Calculated properties

* polar orthorhombic ZrO₂ (space group 29) with cation-site Gd at 6.25% and compensating O vacancies on 1.56% of the O sublattice, (111) film at -1% biaxial strain, one quasi-random Zr30Gd2O63 cell, uniform polarization reversal through the tetragonal structure: GGA-PBEsol (remark: not checked against measurements) ΔE_sw (switching barrier) 30.8 meV per formula unit, energy of the polarization-reversed state with respect to the starting state, for a fixed dopant arrangement 17.1 meV per formula unit, ½ΔP on switching, c-axis component 50.0 μC cm⁻²
* AuAl₂ (gold dialuminide) (No. 225), chlorine replacing gold (Cl_Au): r²SCAN relaxation volume in a 192-site supercell 14.9 Å3, distance from the point-defect atom to the closest aluminum atom 2.65 Å, Cl defect-atom offset from the site center, Δr 0.31 Å, Bader net charge of the chlorine atom forming the defect -1.05 e
* reaction H2O* + Cl* → HCl* + OH* on Mo/Si-terminated tetragonal MoSi2(110): optB88-vdW//rev-vdW-DF2 (remark: the same calculation in rev-vdW-DF2 missed its lab check) E_a relative to separately adsorbed reactants 0.92 eV
* gaseous BMe2(OSiH3), name: dimethyl(siloxy)borane: ωB97M-V without VV10//ωB97X-D3(BJ) molecular dipole moment 0.69 D
* Sc-substituted wurtzite GaN (58.3% cation-site substitution), stress-free, one quasi-random Sc28Ga20N48 cell, uniform polarization reversal through the layered hexagonal structure: DFT-LDA (remark: the same calculation in r2SCAN+rVV10 missed its lab check; real films switch at far lower fields) intrinsic coercive field for forward switching, from the steepest slope of the energy path 3.2 MV/cm, intrinsic coercive field from max. dE/dP along the path, backward switching 3.0 MV/cm
* α-cristobalite SiO2(101) with 4.9 single silanols per nm², band of the torsion of OH bonded to Si (the lower in wavenumber of 2 such; one mode per cell) at the reacting site after the step O-H* + SiPh(OMe)3 → O-SiPh(OMe)2* + MeOH, 1.6 nm² cell: GGA-PBEsol (remark: not checked against measurements; the product may have lower forms; less sure, as it couples to atoms that were held) IR band intensity per simulation cell (electric field along the surface normal) 17 km/mol
* SiMe2(NMe2)2 adsorbed on hydroxylated monoclinic ZrO2(-111), with 4.5 bridging OH per nm², coverage 0.75 per nm², intact: r2SCAN+rVV10 (remark: a bond of the surface opens) surface deformation energy 0.64 eV, distortion energy of the adsorbate, E_dist,ads 0.73 eV, interaction energy between the deformed adsorbate and the deformed surface -2.74 eV, non-local van der Waals contribution to the adsorption energy -0.79 eV
* unpassivated, adsorbate-free Ge(001) surface, 2×1, reaction SiH2Cl2(g) → SiHCl2* + H* (dissociative adsorption; SiHCl2 goes to the Ge atom and H to the Si atom) at the two atoms of one dimer (bare Ge and bare Si), 2.56 nm² cell: transition-state theory on HSE06-D3(BJ)//r2SCAN+rVV10 (remark: r2SCAN+rVV10 missed its lab check on barriers) base-10 logarithm of the per-site rate (s⁻¹, per free site) of barrier crossing from the gas at 1 Torr and 300 °C 2.2, base-10 logarithm of the per-site rate (s⁻¹, per free site) of barrier crossing from the gas at 1 Torr and 400 °C 2.2, base-10 logarithm of the per-site rate (s⁻¹, per free site) of barrier crossing from the gas at 1 Torr and 500 °C 2.1, log10 of the surface reaction rate constant in s⁻¹, starting from the adsorbed state, at 300 °C 7.6, log10 of the surface reaction rate constant in s⁻¹, starting from the adsorbed state, at 400 °C 8.3, log10 of the surface reaction rate constant in s⁻¹, starting from the adsorbed state, at 500 °C 8.8
* [Ag(NO₃)(H₂O)₃] dissolved in water, distorted tetrahedral, singlet, ligand bound by 1 O; ligand, in any protonation state: nitrate: ωB97M-V/SMD//B3LYP-D4 with no outer waters Ag charge in Knizia's intrinsic atomic orbital scheme 0.77 e, partial charge of the coordinated NO₃ group in the intrinsic atomic orbital basis -0.89 e, average IAO charge per water ligand 0.04 e, q_IAO(most positive H) 0.426 e
* ZnInGaO₄ (IGZO) (No. 160), magnesium replacing indium (Mg_In), ordered model, charge +1, no free-carrier scattering, 1e20 defects/cm³: HSE06 (partly with r2SCAN force constants) + T-matrix and Boltzmann transport (remark: the same calculation in r2SCAN missed its lab check on dopants that give free carriers; the real, disordered material conducts heat much less well) average phonon-defect scattering rate at 0.5 THz due to the mass difference only 0.0087 ns⁻¹, average phonon-defect scattering rate at 1 THz due to the mass difference only 0.13 ns⁻¹, average phonon-defect scattering rate at 1.5 THz due to the mass difference only 0.64 ns⁻¹, average phonon-defect scattering rate at 2 THz due to the mass difference only 1.5 ns⁻¹, average phonon-defect scattering rate at 3 THz due to the mass difference only 12 ns⁻¹, average phonon-defect scattering rate at 4 THz due to the mass difference only 27 ns⁻¹
* gas-phase dissociative ionization e⁻ + i-C4H10 → tBu⁺ + H + 2 e⁻, parent molecule: isobutane: r2SCAN-D4//ωB97X-D3(BJ) thermochemical reaction threshold ΔE(0 K) 10.56 eV
* amorphous In-Ga-Zn-O (In:Ga:Zn = 4:1:1), O atom (bonded to 3 In and 1 Ga; 3.99 Å from the defect) at interstitial H (charge -1; as a hydroxyl; nearest metals In at 2.4 Å, In at 2.5 Å, In at 2.8 Å, In at 2.9 Å and In at 2.9 Å): r²SCAN (remark: such values missed their lab check; a learned potential made the glass; it may ionize in a larger cell; metals trap two of the electrons, and in HSE06 such forms are almost never as stable as charge +1; includes a lasting rearrangement of the glass) ¹⁷O QCC (C_Q) 2.21 MHz, quadrupolar asymmetry parameter η_Q 0.63